Computed values

Q: What does r2SCAN+rVV10 give for the reaction Mo(PhEt)2 → C16H19Mo* + H* (by C-H scission; Mo(PhEt)2 = bis(ethylbenzene)molybdenum) at a full inhibitor layer of (dimethylamino)trimethylsilane (bound by SiMe3(NMe2) → SiC5H14N* + ½ H2; 2.0 per nm²) on bare W(110) (1.48 nm² cell) (remark: an unconfirmed saddle; other bonds change too; the inhibitors move aside, over an unknown barrier)?
A: The Bader net atomic charge of the reacting W at the saddle point is 0.43 e, the Bader net atomic charge of the reacting C at the saddle point is -0.53 e and the Bader net atomic charge of the reacting H at the saddle point is -0.20 e.